Calculated properties

Crystal; Space group; Case; Functional; Remark; Result
Ga1 Pd2 Y1; -; film with its surfaces parallel to the (100) planes, about 7 Å thick; LDA; -; density of states within about 0.2 eV of the Fermi level 0.625 states/eV per atom
YZrCo2; P4/mmm; (110) surface, 6.8 Å film; PET-OMat-S (machine-learned potential); -; surface energy 1.3 J/m²
Ba1 Bi1 F1 S2; P4/nmm; -; r2SCAN+SOC; -; volume 25 Å³ per atom
CrIrGa2; Fm-3m; (110) surface, 4.3 Å film; PBEsol; -; "mean distance to the nearest neighbour 2.609 Å; distance between the film's outermost nuclei 2.519 Å; shortest distance between two atoms 2.584 Å"
Al1 P1 S1 Se3; P1; bromine-on-sulfur substitution, 1 in 8; r2SCAN0; -; "computed widest gap near the Fermi level 2.311 eV; computed gap between filled and empty levels 2.311 eV; net spin moment of the cell 1 μB; largest spin moment on one atom 0.292 μB"
(0001)-oriented Cu1 Pt2 surface; R-3m; 13.2 Å film; BEEF-vdW; doubtful: it includes the strain energy of another functional's geometry; surface energy 0.9 J/m²
(1 1 0)-oriented Mo1 Nb1 W2 surface; Fm-3m; 6.7 Å film; r²SCAN; -; surface energy 3.3 J/m²
(0 1 0)-oriented As1 In4 Sb3 surface; C2/m; 4.2 Å film; r²SCAN; -; work function 4.7 eV
Cu3 O5 Sr2; Cmmm; -; MS-PBEl; -; density of states within about 0.4 eV of the Fermi level 0.256 states/eV per atom
(1 0 0)-oriented C1 Si7 surface; I-42m; 12.9 Å film; HISS; doubtful: it includes the strain energy of another functional's geometry; surface energy 2.1 J/m²
(0 1 0)-oriented Bi2 Se1 Te2 surface; P2₁/m; 10.8 Å film; HSE12s; doubtful: the cell's symmetry or starting geometry may have kept it from a lower structure; ionization potential 5.5 eV
Ir1 Ta1; Pmma; antimony-on-tantalum substitution (site 1 of 2), 1 in 12; r²SCAN; -; substitution energy 1.8 eV